First-principles data

Compound  Space group  System  Theory  Remark  Result
single interstitial Cu atom in a-Ta3N5  -  mean over cells' lowest sites  r2SCAN+rVV10 on r2SCAN geometries  not checked against measurements; a learned potential made the glass  (2+/+) level relative to the valence band maximum 0.46 eV
amorphous SiO2 with 4.1 OH per nm²  -  reaction [CHO2]* + MoCl5 → Cl* + [CHO2]MoCl4 at a full inhibitor layer of HCOOH (bound by HCOOH + OH* → CHO2* + H2O; 4.1 per nm²), 1.45 nm² cell, gas at 10 Pa  transition-state theory on rev-vdW-DF2//r2SCAN+rVV10  not checked against measurements; an unconfirmed saddle; one patch of a glass that a learned potential made; the slab has a lower form; with estimated vibrations  Arrhenius Ea of the reaction from the adsorbed state at 400 °C 1.20 eV; lg(k/s⁻¹) for the reaction starting from the adsorbed state, 400 °C 4.2; log10 kr (reverse reaction, kr in s⁻¹) at 400 °C 7.9; lg of the reactive collision probability at the surface at 400 °C -7.7
amorphous Ta2O5 surface bearing 4.7 OH groups per nm²  -  H2 adsorbed on a full inhibitor layer of trimethoxy(propyl)silane (bound by Si(nPr)(OMe)3 + H* → SiC5H13O2* + CH4O; 1.6 per nm²), 1.27 nm² cell  optB88-vdW//r2SCAN+rVV10  r2SCAN+rVV10 missed its lab check on layers' densities and losses; one patch of a glass that a learned potential made; the slab has a lower form  adsorption energy for molecular (undissociated) adsorption, negative if favorable -0.09 eV
NiSi2  Fm-3m  freestanding 2.87-nm-thick (100)-oriented thin film, 21 atomic layers, both faces Si-terminated, 300 K, current along [011]  PBEsol on rescaled r2SCAN geometries  not checked against measurements  width-normalised Sharvin conductance GSh/W 23.2 G₀/nm; area-normalized ballistic conductance 0.624 ×10¹⁵ S/m²; Sharvin conductance per unit area relative to the bulk value 1.07; conductivity ratio σ/σ_bulk assuming equal, constant relaxation times 0.988
polar orthorhombic (Pca21) ZrO2 with Ba on 3.12% of the cation sites and compensating vacancies on 1.56% of the O sites  -  (111) film at +1% biaxial strain, one quasi-random Zr31BaO63 cell, single domain, axis 1 the long one and 3 along the polarization as counted from fluorite  DFT (LDA)  not checked against measurements  clamped-film piezoelectric coefficient d33,f along the film normal -1.71 pm/V
*CNH2 → *CNH + *H on the Al/Ni-terminated NiAl(110) facet  -  -  harmonic transition-state theory on RPBE//rev-vdW-DF2  -  log10 of the rate constant of the forward reaction in s⁻¹ at 200 °C -3.0; log10 of the rate constant of the forward reaction in s⁻¹ at 300 °C -0.3; log10 of the rate constant of the forward reaction in s⁻¹ at 400 °C 1.6; base-10 logarithm of the per-site reverse rate constant in s⁻¹ at 300 °C and unit coverages 0.9
5-layer WS2 with AbA CaC AcA CaC AbA stacking  -  sites lettered from the bottom, anions in capitals  rev-vdW-DF2  not checked against measurements  vdW gap d_vdW between layers 1 and 2 from the bottom (atomic plane to atomic plane) 3.051 angstrom; vdW gap d_vdW between layers 2 and 3 from the bottom (atomic plane to atomic plane) 3.055 angstrom; vdW gap d_vdW between layers 3 and 4 from the bottom (atomic plane to atomic plane) 3.055 angstrom; vdW gap d_vdW between layers 4 and 5 from the bottom (atomic plane to atomic plane) 3.051 angstrom
NiSi(111) slab with Ni/Si termination and a SiCl adsorbate layer  -  1.16 nm² cell  optB88-vdW//rev-vdW-DF2  not checked against measurements  mean formation energy per adsorbate at 0.9 per nm², referenced to SiH4(g), HCl(g) and H2(g) -1.77 eV; mean formation energy per adsorbate at 3.5 per nm², referenced to SiH4(g), HCl(g) and H2(g) -1.53 eV; mean formation energy per adsorbate at 6.9 per nm², referenced to SiH4(g), HCl(g) and H2(g) -1.30 eV; mean formation energy per adsorbate at 8.6 per nm², referenced to SiH4(g), HCl(g) and H2(g) -1.21 eV; mean formation energy per adsorbate at 9.5 per nm², referenced to SiH4(g), HCl(g) and H2(g) -1.07 eV